First-principles data

r2SCAN+rVV10 predicts that wurtzite-structure Al$_{0.83}$Sc$_{0.17}$N with 12.5% of its cation sites occupied by Lu (zero stress, one Al$_{34}$Sc$_8$Lu$_6$N$_{48}$ SQS supercell, coherent switching path through the planar layered-hexagonal structure) (remark: this method missed its lab check; real films switch at far lower fields) has an E$_c$ (intrinsic, max. path slope, forward) of 16.6 MV/cm and an intrinsic coercive field from max. dE/dP along the path, backward switching of 17.7 MV/cm.
ωB97M-V//ωB97X-D3(BJ) predicts that the gas-phase dissociative ionization e⁻ + Cu(acac)(C2H4) → Cu(C2H4)⁺ + acac + 2 e⁻ (acac: acetylacetonato) (remark: not checked against measurements) has a thermochemical reaction threshold ΔE(0 K) of 10.49 eV.
PBE0-D3(BJ) predicts that gaseous TiHBr3 has a Ti-H bond length (central atom to ligand) of 1.659 angstrom, a Ti-Br bond length (central atom to ligand) of 2.309 angstrom, an intrinsic atomic orbital (IAO) charge of the central Ti atom of 1.06 e and a q$_{Bader}$(Ti), central atom of 1.88 e.
ωB97X-D3(BJ) gives the homogeneous gas reaction MoOCl$_4$ + H$_2$ → MoH(OH)Cl$_4$ (addition route) an entropy of reaction at 298 K and 1 bar of -109.9 J/(mol K) and a ΔZPE_rxn of 25.2 kJ mol⁻¹.
ωB97M(2)//PBE0-D3(BJ) gives the gas-phase reaction [AlCl2(OMe)]2 → 2 AlCl2(OMe) (remark: not checked against measurements) a ΔH$_{diss}$(298 K) of 287.3 kJ mol⁻¹.
ωB97X-D3(BJ) predicts that gaseous WF2Cl⁻ (triplet, anion of: chlorodifluorotungsten) has a harmonic wave number ν̃ of vibration 1 of 6 in order of increasing energy of 88 cm⁻¹, a harmonic wave number ν̃ of vibration 2 of 6 in order of increasing energy of 117 cm⁻¹, a harmonic wave number ν̃ of vibration 3 of 6 in order of increasing energy of 131 cm⁻¹, a harmonic wave number ν̃ of vibration 4 of 6 in order of increasing energy of 358 cm⁻¹, a harmonic wave number ν̃ of vibration 5 of 6 in order of increasing energy of 612 cm⁻¹ and a harmonic wave number ν̃ of vibration 6 of 6 in order of increasing energy of 617 cm⁻¹.
DFT-PBEsol gives silver at the coincidence-lattice interface of copper (111) with the nitrogen-terminated (0001) face of WC-type TaN (areal solute density 1/0.66 nm⁻², commensurate 4:3 surface cells, θ = 30°, ε(TaN) = -0.6%, -0.6%) (remark: the same calculation in r2SCAN missed its lab check; an idealized interface, with no sites tried inside the TaN; the fracture surfaces are metastable) a Rice-Wang embrittlement energy per solute atom, signed negative for embrittlers and positive for cohesion enhancers, solute ending up on the Cu fracture surface of -0.48 eV.
CCSD(T)//ωB97X-D3(BJ) predicts that the gas-phase EI fragmentation CHCl + e⁻ → [CCl]⁺ + H + 2e⁻ (remark: a ground state's spin is unsure; spin-contaminated) has a thermochemical reaction threshold ΔE(0 K) of 12.08 eV.
r2SCAN+rVV10//rev-vdW-DF2 predicts that the reaction Rh(C2H4)2(Cp)* + O* → Rh(cyclo[CCHCHCHCH])(C2H4)2* + OH* on Rh(111) precovered with 5.1 O per nm² (periodic surface cell of 1.57 square nanometres) (remark: the same calculation in rev-vdW-DF2 missed its lab check on clean surfaces' barriers; the slab's lower magnetic state isn't used) has an activation energy relative to the separately adsorbed reactants of 1.11 eV.
r2SCAN+rVV10 on rescaled rev-vdW-DF2 geometries gives Cl substituting for one Ru atom 2.3 Å beneath the stepped Ru(10-15) surface (remark: the same calculation in rev-vdW-DF2 missed its lab check on pure metals; metastable, as the impurity lies over 1 eV lower away from the site) a substitutional formation energy E$_f$ (μ_Cl from gaseous HCl minus 1/2 H$_2$, μ_Ru from bulk solid Ru) of 4.30 eV and a seg. energy (ref. like site at depth 3.9 Å, negative favors this site) of -0.16 eV.
DFT-r2SCAN predicts that gallium replacing aluminum at the intrinsic stacking fault on the (111) plane in cubic Al (Fm$\bar{3}$m, No. 225) (remark: not checked against measurements) has a segregation energy at the site closest to the fault plane (negative = bound) of -0.030 eV.
ωB97M-V//ωB97X-D3(BJ) gives the dissociative attachment of a free electron to TiCl$_3$Br (gas phase, products TiCl$_2$Br⁻ and Cl) (remark: not checked against measurements; unsure, as CCSD(T) disagrees) a thermochemical reaction threshold ΔE(0 K) of 1.33 eV.